Calculated properties

We ran PBEsol on HSE06 geometries on Ba on Hf's site next to a vacancy of O in monoclinic HfO2 in P21/c (charge -3, spin 1/2, on the O site with 3 Hf at a mean 2.08 Å, about C1 symmetry) and found that its combined contribution of all barium atoms to the net spin magnetisation is 0.03 electrons, its combined contribution of all hafnium atoms to the net spin magnetisation is 0.64 electrons and its combined contribution of all oxygen atoms to the net spin magnetisation is 0.33 electrons.